Crystal	Space group	Theory	Remark	Result
CdPdLa	P-62m, #189	DFT-r2SCAN	-	ε2^inter(3 eV) 11; ε2^inter(5 eV) 7.9
Ir2CoSc4	R-3m, #166	DFT-r2SCAN	-	NN Sc–Ir separation 2.73 angstrom; NN Sc–Co separation 2.76 angstrom
PtRb2Br3Cl	Amm2, #38	r2SCAN+rVV10	-	volume 34.5 Å³/atom
RuTa3Hf2	P63/mmc, #194	DFT-r2SCAN	metallic, and in good metals electrons carry most of the heat	B/G 2.18; longitudinal wave velocity 4.54 km s⁻¹; transverse sound velocity 2.42 km s⁻¹; mean sound velocity vm 2.70 km s⁻¹; θD 302 K; minimum lattice thermal conductivity 0.73 W m⁻¹ K⁻¹
CuNi12B5	Immm, #71	DFT-r2SCAN	-	Cu-site Vzz -1.21 ×10²¹ V/m²; Cu-site field-gradient asymmetry parameter 0.55; unsigned quadrupole coupling constant (QCC) of Cu 6.46 MHz; highest Cu NQR frequency 3.39 MHz
AlIr2Mg3	Fd-3m, #227	DFT-r2SCAN	-	Bader volume averaged over Mg sites 6.7 Å³; Bader volume averaged over Ir sites 37.2 Å³; Bader volume averaged over Al sites 5.8 Å³
Ta2V3Ge	R-3m	DFT-r2SCAN	-	N(EF) including spin-orbit coupling 0.86 per eV per atom
Nd3TaO7	C2221	r2SCAN shifted to the HSE06 gap	-	long-wavelength index of refraction 2.02; high-frequency dielectric constant ε∞ 4.07; n at 589 nm 2.06; optical birefringence (λ → ∞) 0.043; birefringence at 589 nm 0.048; Abbe value 38
Cs2BiCu3F12	R-3m	r2SCAN+U	-	energy above hull (E_hull) 23 meV per atom; calculated density 4.82 g/cm³; heat of formation with spin-orbit effects included -2.245 eV per atom
Pt2PdRh	P4/mmm, #123	DFT-r2SCAN	-	paramagnetic Curie–Weiss temperature 196 K
C16H28CoN10O10	P-1, #2	r2SCAN+rVV10	-	volume 8.8 Å³/atom
In8Au3Ba3	Immm, #71	DFT-r2SCAN	-	bandwidth of hyperbolic dispersion 0.00 eV; mean ε2 over 800–2500 nm (interband only, no Drude term) 40
Al3Co	P63/mmc, #194	DFT-r2SCAN	-	Bader volume averaged over Co sites 29.6 Å³; Bader volume averaged over Al sites 8.5 Å³
RhAl3S6	R-3, #148	DFT-HSE06	-	computed bandgap energy 1.94 eV
MnCoGa2	I4/mmm	DFT-r2SCAN	-	worst-axis resistivity scaling figure of merit ρ0 × λ 46.4 ×10⁻¹⁶ Ω m²
SnPt2S6	C2/m, #12	DFT-HSE06	-	computed bandgap energy 1.93 eV
Rb2N3I	P4/mbm, #127	r2SCAN+rVV10	-	Bader volume averaged over Rb sites 27.4 Å³; Bader volume averaged over N sites 15.1 Å³; Bader volume averaged over I sites 53.1 Å³
Ba2ZnSnTe5	Cmc21	r2SCAN+rVV10	-	Ba-5d N(EF) per eV per Ba atom 0.038; Zn-3d N(EF) per eV per Zn atom 0.004; Sn-5s N(EF) per eV per Sn atom 0.21; Sn-5p N(EF) per eV per Sn atom 0.11; Te-5s N(EF) per eV per Te atom 0.007; Te-5p N(EF) per eV per Te atom 0.25
Ag8Cu	Immm, #71	DFT-r2SCAN	-	volume 16.7 Å³/atom
InPbAgF6	P42nm, #102	DFT-r2SCAN	-	silver 4d occupation number per atom 9.9; centre of gravity of the occupied Ag 4d states with respect to the top of the valence band -0.67 eV; lead 6s occupation number per atom 1.9; centre of gravity of the occupied Pb 6s states with respect to the top of the valence band -5.38 eV; lead 6p occupation number per atom 0.6; centre of gravity of the occupied Pb 6p states with respect to the top of the valence band -4.41 eV
CeCmZr2O7	Imma, #74	r2SCAN+U	-	NN Zr–O separation 2.10 angstrom; dNN(Cm–O) 2.31 angstrom; NN Ce–O separation 2.33 angstrom
PdCuF4	P21/c, #14	r2SCAN+U	-	volume 13.0 Å³/atom
RbK2Cu3P2	R-3m	DFT-r2SCAN	-	phosphorus 3p occupation number per atom 4.5; centre of gravity of the occupied P 3p states with respect to the top of the valence band -2.09 eV
Ni9Sc5Si7	P-6, #174	DFT-r2SCAN	-	shear modulus 82.8 GPa; Young's modulus 211 GPa; Poisson's ratio ν 0.27; calculated density 5.52 g/cm³; bulk modulus under hydrostatic loading 154 GPa; Ranganathan–Ostoja-Starzewski anisotropy index 0.26
Au2RbSbSe4	I222, #23	r2SCAN+rVV10	-	electron band mass 0.77 mₑ
Nb2CSb2	R-3m, #166	r2SCAN+rVV10	-	niobium 4d occupation number per atom 4.1; DOS-weighted average of E − EF over occupied Nb 4d states -3.18 eV; carbon 2p occupation number per atom 3.2; DOS-weighted average of E − EF over occupied C 2p states -4.63 eV; antimony 5s occupation number per atom 1.8; DOS-weighted average of E − EF over occupied Sb 5s states -8.89 eV
FeMgY4	C2/m, #12	DFT-r2SCAN	-	mean Bader effective charge QB of Y 0.83 e; mean Bader effective charge QB of Mg -1.17 e; mean Bader effective charge QB of Fe -2.13 e
C7H5N	Pc, #7	r2SCAN+rVV10	-	carbon 2p occupation number per atom 2.8; centre of gravity of the occupied C 2p states with respect to the top of the valence band -4.16 eV; hydrogen 1s occupation number per atom 0.7; centre of gravity of the occupied H 1s states with respect to the top of the valence band -5.86 eV; nitrogen 2p occupation number per atom 3.6; centre of gravity of the occupied N 2p states with respect to the top of the valence band -3.21 eV
CeLiGe2	Pnma, #62	DFT-r2SCAN	-	mean Bader effective charge QB of Li 0.85 e; mean Bader effective charge QB of Ce 1.42 e; mean Bader effective charge QB of Ge -1.13 e
CoNiRbCl6	P312, #149	DFT-HSE06	-	magnitude of the largest Ni magnetic moment within atomic spheres 1.69 Bohr magnetons
InAu2Mg8	C2/m, #12	DFT-r2SCAN	-	unscreened plasma energy of the conduction electrons 5.64 eV; unscreened plasma energy (minimum over polarisation directions) 4.82 eV; lowest plasmon frequency 10.70 eV; Q_LSP (−ε′/ε″) at 633 nm 1.5; absorptance averaged over the solar spectrum in the opaque limit 19 %; fraction of daylight transmitted by a 10-nm-thick film 23 %
Ta3NpLi4N8	R-3m, #166	DFT-r2SCAN	-	magnitude of ms(Np) with SOC 1.51 Bohr magnetons; total spin moment (SOC included) 1.87 μB per formula unit